With r2SCAN, we obtain for ZnIr₂Ga in No. 225 (on the lattice of ZnCo2Ga) a lowest zone-centre optic mode frequency (negative when imaginary) of 213.4 1/cm.
Calculations on SrLaS2F in P4/nmm with r2SCAN (remark: without LO-TO splitting) yield a highest-frequency Γ mode without LO–TO splitting of 375 1/cm.
Calculations on LuSi2TaO8 in I-4 with LDA (remark: doubtful: it includes the strain energy of another functional's geometry) yield a formation energy per atom of -3.35 eV per atom.
Calculations on LaLuCu₂O₂Te₂ in No. 99 with PBEsol+U yield an elastic constant C13 of 53.90 GPa, an elastic constant C33 of 99.97 GPa, an elastic constant C44 of 17.06 GPa, a Poisson's ratio (Voigt–Reuss–Hill average) of 0.335, a speed of sound (longitudinal, polycrystalline) of 3.829 km s⁻¹ and a speed of sound (shear waves, polycrystal) of 1.908 km s⁻¹.
With PET-OMat-S (machine-learned potential), we obtain for TiNb₂WP₄ in No. 25 an isotropic shear modulus μ (Hill approximation) of 101.3 GPa, an E_Hill of 254.9 GPa, a Poisson's ratio (Voigt–Reuss–Hill average) of 0.258, a speed of sound (longitudinal, polycrystalline) of 6.554 km s⁻¹, a speed of sound (shear waves, polycrystal) of 3.742 km s⁻¹ and an elastic Debye temperature θD of 496.2 K.
Calculations on L12 TiPd₃ with HISS yield a lowest zone-centre optic mode frequency (negative when imaginary) of 124.6 1/cm.
With AM05, we obtain for HgZn3S4 in Cm an average volume per atom of 20.8 Å^3/atom.
Calculations on Al₈P₄As₃Sb in No. 156 with PBEsol yield a theoretical bandgap energy of 0.27 eV.
With r2SCAN+D3(BJ), we obtain for SnMo₃S₂Se₆ in No. 156 an average volume per atom of 21.0 Å^3/atom.
Calculations on D019 MoIr₃ with SOGGA11 yield an average DOS within approximately ±0.4 eV of the Fermi level of 0.653 states/eV per atom.
Calculations on strontium iron tungstate in No. 225 with PBEsol yield a magnetic moment of 0.40 μB per atom.
With LAK, we obtain for RaSe₂ in No. 15 (remark: doubtful) a reciprocal of the direction-averaged inverse hole effective mass of 1.522 mₑ.
Calculations on half-Heusler TiPtGe in No. 216 (+1% uniaxial strain along [001]) with r2SCAN yield a lowest zone-centre optic mode frequency (negative when imaginary) of 194.6 1/cm.
Calculations on Zr₅Mo in No. 12 (+2.4% biaxial strain in the (001) plane, other dimensions held) with HSE06 yield a theoretical bandgap energy of 0.00 eV.
Calculations on Mn₇Pd in No. 229 with r2SCAN (remark: without LO-TO splitting) yield a highest-frequency Γ mode without LO–TO splitting of 265 1/cm.
Calculations on Cr2MoFe in Fm-3m (on the lattice of V2MoFe) with PBEsol (remark: doubtful) yield an average band velocity magnitude at EF of 1.886 10⁵ m/s.